Calculated properties

Compound & Space group & Theory & Volume [Å³/atom] \\
\hline
IrAuSn4 & P4/mmm & HSE06 hybrid DFT & 23 \\